Simulation summary

| formula | symmetry | case | functional | remark | result |
|---|---|---|---|---|---|
| bixbyite In2O3 | Ia-3 | Co atom occupying an In lattice site, charge -1, spin 3/2, on the In site with 6 O at a mean 2.19 Å, about C2 symmetry, nucleus: O with 3 In at 2.11 to 2.16 Å and 1 Co at 2.24 Å, 2.24 Å from the atom with the most spin, mean of 2 alike | HSE06 | - | net p spin on the atom (in its PAW sphere) 0.025 electrons |
| Si(100)-(2×1), with one H on each dimer atom | - | one impact of a neutral 25 eV He atom, incident along the normal, aimed at a point 0.1 Å from the highest Si atom, on a line that passes 0.58 Å from H 1.4 Å above the top and 0.10 Å from Si at the top, slab at 0 K | RPBE on r²SCAN geometries | not checked against measurements; a longer run might end differently; one trajectory, not a mean | lasting energy change (of the relaxed slab and whatever left it, at rest, over the untouched slab and the free projectile) 3.42 eV |
| Cd-doped GaAlAs2 (P-4m2, 3.12% of Ga sites substituted, 3.4×10²⁰ cm⁻³) | - | ordered alloy, neutral dopants in a periodic supercell, undoped r2SCAN lattice parameters, without SOC | r2SCAN | not checked against measurements | shift on doping of the lowest level into which the valence band edge splits -0.300 eV; spectral weight of the lowest level into which the valence band edge splits 13 %; shift on doping of the second-lowest level into which the valence band edge splits 0.082 eV; spectral weight of the second-lowest level into which the valence band edge splits 86 % |
| Si/Sn co-substituted Pca2₁ ZrO2 (Si on 3.12% of cation sites, Sn on 3.12% of cation sites) | - | 0 GPa, Zr30SiSnO64 quasirandom supercell, single configuration | LDA | not checked against measurements | Hill bulk modulus 204 GPa; Hill shear modulus 99 GPa |
| wet-etch step in which aqueous OH⁻ breaks the Ti-O bond of the TiO2 cluster model Ti(OH)3-OTi(OH)3 | - | hydrolytic pathway, 1 M etchant, 2 added explicit waters | ωB97M-V/SMD//B3LYP-D4 | this method missed its lab check; includes the metal's uptake of water; the metal may hold too few waters; forms with a further bridge, which can be much lower, were left out | Gibbs energy of the reactant complex relative to the separated reactants (25 °C) -52.8 kJ/mol; Gibbs energy of the transition state relative to the separated reactants (Ti-O breaks, 25 °C) -15.7 kJ/mol; Gibbs energy of the product complex relative to the separated reactants (25 °C) -28.1 kJ/mol |
| 2H-AlN | - | Tc atom occupying an Al lattice site, total magnetization (μB): 1 for q = +1, 0 for q = 0 | HSE06 | from an extrapolated curve; such barriers missed their lab check, and real ones can be far lower | classical capture barrier from the configuration-coordinate curves (hole capture at charge 0) 1.72 eV |
| outward S diffusion at NiSi2(111) (Si-terminated) | - | S areal density 2.0 nm⁻², from the energetically preferred site 2.58–5.16 Å below the surface to that in the top 2.58 Å | RPBE on rescaled rev-vdW-DF2 geometries | not checked against measurements; a whole plane shifted sideways, so it may depend on the slab's size; not the effective barrier, as the route passes a lower minimum that would trap the atom | energy of the saddle point relative to the starting site (without zero-point energy) 0.45 eV |
| a-ZrO2/a-Al2O3 stack | - | O atom (bonded to 3 Zr at 2.07 to 2.19 Å; 1.6 Å from the defect's centre; 2.6 Å into the amorphous ZrO2 from the interface) at an O vacancy (charge +2; 4.1 Å into the amorphous ZrO2 from the interface) in a stack | HSE06 ΔSCF | atoms' shifts narrowly missed their lab check; one small model of the interface; includes a wider rearrangement of the stack | core-level O 1s binding-energy shift (relative to the same atom without the defect) 0.37 eV |
| α-Al2O3 | - | W atom occupying an Al lattice site, total magnetization (μB): 0 for q = -3, 1 for q = -4 | HSE06 | one charge is never the lowest (negative U); an unsure charge correction; one vibration describes it poorly; a lower state was found; from an extrapolated curve; such values missed their lab check | Huang Rhys factor (charge -4, from the geometry of charge -3) 66 |
| Zn on Ni's site in amorphous Ni50Zr50 | - | mean over sites | PBEsol on r²SCAN geometries | not checked against measurements; a learned potential made the glass; only 2 sites gave a value | substitution energy (against bulk Zn and bulk Ni) 0.69 eV |
| amorphous In-Ga-Zn oxide (In:Ga:Zn = 4:1:1) | - | O atom (bonded to 4 In; 3.20 Å from the defect) at interstitial H (charge +1; as a hydroxyl; nearest metals In at 2.5 Å, In at 2.5 Å, In at 2.8 Å, In at 3.0 Å and In at 3.3 Å) | r2SCAN | not checked against measurements; a learned potential made the glass; without the cell's charged background, about 0.2 eV higher per unit of positive charge; with the core hole its sign may differ | initial-state O 1s binding-energy shift (relative to its element's mean in the defect-free film) -0.10 eV; initial-state O 1s binding-energy shift (relative to the same atom without the defect) 0.03 eV |
| adsorbate-free m-WO3(001) | - | ligand transfer O* + SO2Cl2 → O-SO2Cl* + Cl*, which hands Cl to a top W atom (originally bonded to 5 O), 1.08 nm² slab cell | transition-state theory on HSE06-D3(BJ)//r²SCAN+rVV10 | not checked against measurements | log10 of the rate of crossing the barrier in s⁻¹ (from the gas at 1 Torr, per free site, 150 °C) -18.6; log10 of the rate of crossing the barrier in s⁻¹ (from the gas at 1 Torr, per free site, 250 °C) -15.0; log10 of the rate of crossing the barrier in s⁻¹ (from the gas at 1 Torr, per free site, 350 °C) -12.5; log10 of the rate constant of crossing the barrier in s⁻¹ (from the adsorbed state, 150 °C) -15.9; log10 of the rate constant of crossing the barrier in s⁻¹ (from the adsorbed state, 250 °C) -10.5; log10 of the rate constant of crossing the barrier in s⁻¹ (from the adsorbed state, 350 °C) -6.8 |
| (101) face of α-cristobalite (SiO2) bearing 4.9 single silanols (≡Si–OH) per square nanometre | - | reaction O-Ta(NMe2)4* + H2 → O-TaH(NMe2)3* + HNMe2 (co-reactant's ligand exchange; following O-H* + Ta(NMe2)5 → O-Ta(NMe2)4* + HNMe2; the grafted Ta is bonded to one O of the surface), A_cell = 1.63 nm² | r²SCAN+rVV10 | - | length of the new Ta-H bond in the product 1.82 Å |
| cubic BN | - | Be atom occupying a B lattice site paired with a Si atom occupying a B lattice site, charge 0, atom: N with 2 B at 1.53 Å, 1 Si at 1.65 Å and 1 Be at 1.66 Å, 1.7 Å from the defect | PBEsol ΔSCF on r²SCAN geometries | such values missed their lab check | core-level N 1s binding-energy shift (relative to the perfect crystal) -0.52 eV |
| zinc-blende ZnSe | - | missing Zn atom, minimum-energy configuration at every charge state | HSE06 | a charge isn't stable at this strain; not checked against measurements | transition level above the valence band top at a hydrostatic volume change of +1.5% (-1/-2) 0.693 eV; transition level above the valence band top at +2% biaxial strain in the (001) plane in the most favourable orientation (-1/-2) 0.608 eV; transition level above the valence band top at -1% strain under uniaxial stress along [110] in the most favourable orientation (-1/-2) 0.651 eV; transition level above the valence band top at +1% strain under uniaxial stress along [110] in the most favourable orientation (-1/-2) 0.671 eV |
| reaction RhCl(CO)2* + Si* → Rh(CO)2* + SiCl* on the Rh(100) surface | - | - | harmonic transition-state theory on optB88-vdW//rev-vdW-DF2 | the same calculation in rev-vdW-DF2 missed its lab check on barriers; a lower path, on which other bonds change too, may exist | log10 of the forward rate constant in s⁻¹ (200 °C, per site at unit coverages) 4.9; log10 of the forward rate constant in s⁻¹ (300 °C, per site at unit coverages) 6.3; log10 of the forward rate constant in s⁻¹ (400 °C, per site at unit coverages) 7.3; log10 of the backward rate constant in s⁻¹ (300 °C, per site at unit coverages) 3.7 |
| cubic ordered Mg0.25Zn0.75Se | P-43m | P atom occupying a Mg lattice site, chemically ordered alloy | HSE06 | - | distance from the P atom to its nearest neighbour, Se (charge 0) 2.48 Å; displacement of the P atom from the lattice site (charge 0) 0.62 Å; distance from the P atom to its nearest neighbour, Zn (charge -1) 2.39 Å; displacement of the P atom from the lattice site (charge -1) 0.81 Å |
| SiH3OCH(CH3)2 adsorbed on the TiSi2 (131) facet terminated by silicon and titanium (C54 structure, a axis shortest, c axis longest) | - | - | RPBE//rev-vdW-DF2 | the same calculation in rev-vdW-DF2 missed its lab check on binding energies; some starts fell apart, so it may be short-lived | harmonic free energy of adsorption at 10 Pa (200 °C) 0.67 eV; harmonic free energy of adsorption at 10 Pa (300 °C) 0.95 eV; harmonic free energy of adsorption at 10 Pa (400 °C) 1.23 eV |
| amorphous InGaZnO4 slab bearing 6.9 OH per square nanometer of surface | - | band of the bend of OH bonded to Hf and In (the lower in wavenumber of 2 such; one mode per cell) at the reacting site before the step O-HfCl3* + H2O → O-HfCl2(OH)* + HCl (earlier: HfCl4 binds at O-H and loses Cl as HCl), 1.2 nm² per periodic cell | r²SCAN+rVV10 | not checked against measurements; one small patch, and a learned potential made the glass; other bonds also changed, which the equation doesn't show | infrared intensity (per cell, field normal to the surface) 28 km/mol |
| hexagonal La2O3 | - | N atom occupying an O lattice site paired with a Sr atom occupying a La lattice site, charge +3, at a 4-fold site of O, C1 but nearly Cs symmetry, local vibrational mode: the 3rd highest of 3, mostly of atoms other than the defect's N | RPBE at r²SCAN's lattice | its lab check passed, but had no case like this | harmonic wavenumber 630 cm-1 |
| wurtzite GaN | P63mc | Re on Ga's site, charge +1, spin 1/2, about Cs symmetry, nucleus: Ga with 4 N at 1.94 to 1.97 Å, 3.34 Å from the atom with the most spin | DD-PBE0 on HSE06 geometries | the isotropic part lacks core polarization | isotropic ⁶⁹Ga hyperfine coupling a -8.04 MHz; axial ⁶⁹Ga hyperfine coupling b (A∥ = a + 2b) -0.44 MHz |
| amorphous oxide with a metal composition of In:Ga:Zn = 2:1:1 | - | O atom (bonded to 2 Ga and 1 Zn; to 1 In, 2 Ga and 1 Zn without the defect; 1.56 Å from the defect) at an O vacancy (charge +2; the missing O was bonded to 1 In, 2 Ga and 1 Zn; nearest metals In at 1.9 Å, Ga at 2.2 Å, Zn at 2.2 Å, Ga at 2.3 Å and Zn at 2.9 Å) | LAK on r²SCAN geometries | such values missed their lab check; a learned potential made the glass; the sign means little, as η is near 1 | quadrupole coupling C_Q of ¹⁷O 3.68 MHz |
| Mo(CH2CHCH2)(CO)2(ads) → Mo(CO)2(ads) + CH2CHCH2(ads) on Mo(111) | - | - | harmonic transition-state theory on r²SCAN+rVV10//rev-vdW-DF2 | the same calculation in rev-vdW-DF2 missed its lab check on barriers; the barrier may be far too high, as the path may not begin at the reactant's lowest pose | log10 of the forward rate constant in s⁻¹ (200 °C) 6.8; log10 of the forward rate constant in s⁻¹ (300 °C) 8.1; log10 of the forward rate constant in s⁻¹ (400 °C) 9.0; log10 of the backward rate constant in s⁻¹ (300 °C, per site at unit coverages) 10.9 |
| second intermediate in the aqueous cleavage of the Si-C bond of SiF3-CH2F (a cluster model of a low-k film, as made or after a plasma) by acid hydrolysis with H3O⁺ | - | 3 further explicit waters, etchant at 1 mol/L, associative path; at this point: adduct | B3LYP-D4/C-PCM | - | Si-C distance (bond to the leaving group) 1.890 Å; Si-O distance (new bond) 1.691 Å; angle between the new bond and the bond to the leaving group 123 degrees |